DFT results

CdSbO₂Cl (P2₁/m) was studied in PBEsol (remark: without LO-TO splitting), where its highest zone-center phonon equals 592 cm-1. Co₂PdPt₅ (I4/mmm) (-1.2% uniaxial strain along [001]) was studied in r²SCAN (remark: without LO-TO splitting), where its highest zone-center phonon equals 240 cm-1. CaMgAsI (R3̄m) (on the lattice of CaMgSbI) was studied in HSE06+D3 (remark: without LO-TO splitting), where its highest zone-center phonon equals 293 cm-1. ordered Si₀.₅Sn₀.₅ (Iba2) was studied in r²SCAN (remark: without LO-TO splitting), where its highest zone-center phonon equals 404 cm-1. ordered GaP₀.₈Sb₀.₂ (Imm2) was studied in PBEsol (remark: without LO-TO splitting), where its highest zone-center phonon equals 375 cm-1. Pt₃Li₂ (P3̄m1) was studied in PBEsol (remark: without LO-TO splitting), where its highest zone-center phonon equals 465 cm-1. ScAl2N3 (P-6m2) (-1.5% uniaxial strain along [1-100]) was studied in PBEsol (remark: without LO-TO splitting), where its highest zone-center phonon equals 766 cm-1. Within r²SCAN, Rb₂LiGaF₆ (Fm3̄m) (remark: without LO-TO splitting) is found to have a highest zone-center phonon of 508 cm-1. Zr₃SSeTe₄ (P3m1) (-1% biaxial strain in the (0001) plane) was studied in r2SCAN+rVV10 (remark: without LO-TO splitting), where its highest zone-center phonon equals 288 cm-1. Pb3P4 (P-43m) was studied in PBEsol (remark: without LO-TO splitting), where its highest zone-center phonon equals 261 cm-1. Mg₃Pb₂HgS₆ (P3m1) (on the lattice of Mg3Cd2HgS6) was studied in PBEsol (remark: without LO-TO splitting), where its highest zone-center phonon equals 417 cm-1. Al2PSb (Pmc21) (at 2 GPa) was studied in PBEsol (remark: without LO-TO splitting), where its highest zone-center phonon equals 438 cm-1. Ti₄CuAl₅ (P6̄m2) was studied in PBEsol (remark: without LO-TO splitting), where its highest zone-center phonon equals 341 cm-1. Rh₂GaGe (Fm3̄m) was studied in optB88-vdW (remark: without LO-TO splitting), where its highest zone-center phonon equals 180 cm-1. Within MACE-MPA-0 (machine-learned potential), NiSi2P3 (Imm2) (remark: without LO-TO splitting) is found to have a highest zone-center phonon of 391 cm-1. Within HSE06, MoNi₅ (Cmmm) (remark: without LO-TO splitting) is found to have a highest zone-center phonon of 275 cm-1.